freestanding (001)-oriented Hf$_{0.5}$Zr$_{0.5}$O$_{2}$ thin film 6 cation layers thick, cut from the ferroelectric orthorhombic Pca2_1 phase, polar axis c, Hf and Zr in alternate planes, 1×2 cell, with 2 × (OH⁻ added on the positive face and H⁺ added on the negative face), doped with 2 Gd for Hf and 1 O vacancy per 53 Å² cell, dopants in the outermost cation layer at the polarization's positive face by r2SCAN on r2SCAN+rVV10 geometries (remark: the same calculation in r2SCAN+rVV10 missed its lab check; includes a lasting rearrangement of the host; the doped film is only metastable with the dopants in the middle) -> E$_{seg}$ vs. mid-film position (negative = favourable) -0.478 eV per Gd
a free-standing (-111) film of 6 cation layers cut from monoclinic (P21/c) HfO2, bare, doped with 2 Gd for Hf and 1 O vacancy per 44 Å² cell, dopants in the second cation layer by LDA on r2SCAN+rVV10 geometries (remark: the same calculation in r2SCAN+rVV10 missed its lab check) -> E$_{seg}$ vs. mid-film position (negative = favourable) -0.404 eV per Gd